Calculated properties

compound & symmetry & system & theory & result \\
\hline
Sc2MoGa3 & R-3m & - & PET-OMAD-S (machine-learned potential) & shear modulus (Hill average) 56.98 GPa; Young's modulus (Hill average) 144.8 GPa; elastic constant C11 162.2 GPa; elastic constant C12 62.73 GPa; elastic constant C13 72.41 GPa; elastic constant C33 222.4 GPa \\
MgSO4 & Cmcm & at 7.5 GPa & r²SCAN & shear modulus (Hill average) 71.69 GPa; Young's modulus (Hill average) 178.3 GPa; Poisson's ratio (Hill average) 0.244; longitudinal speed of sound in a polycrystal 7.983 km/s; transverse speed of sound in a polycrystal 4.648 km/s \\